In-Ga-Zn oxide (amorphous, 1:3:6 metal atomic ratio), O atom (bonded to 2 Ga and 1 Zn; 3.76 Å from the defect) at interstitial H (charge -1; as a hydroxyl; nearest metals Zn at 2.5 Å, Zn at 2.6 Å, Zn at 2.7 Å, Ga at 2.8 Å and Ga at 2.8 Å) by DFT-r2SCAN (remark: not checked against measurements; a learned potential made the glass; metals trap two of the electrons, and in HSE06 such forms are almost never as stable as charge +1; without the cell's charged background, about 0.2 eV higher per unit of positive charge; with the core hole its sign may differ) → initial-state O 1s binding energy relative to the average for oxygen in the defect-free film 0.38 eV, initial-state O 1s core-level shift (CLS) from the same atom's binding energy in the pristine structure -0.15 eV
amorphous InGaZnO4 with a low mass density of 5.53 g cm⁻³, O atom (bonded to 1 In and 2 Ga; 3.27 Å from the defect) at interstitial H (charge -1; as a hydroxyl; nearest metals Zn at 2.3 Å, In at 2.5 Å, In at 2.6 Å, In at 3.0 Å and Ga at 3.5 Å) by DFT-r2SCAN (remark: not checked against measurements; a learned potential made the glass; metals trap two of the electrons, and in HSE06 such forms are almost never as stable as charge +1; includes a lasting rearrangement of the glass; without the cell's charged background, about 0.2 eV higher per unit of positive charge; with the core hole its sign may differ) → initial-state O 1s binding energy relative to the average for oxygen in the defect-free film -0.12 eV, initial-state O 1s core-level shift (CLS) from the same atom's binding energy in the pristine structure -0.18 eV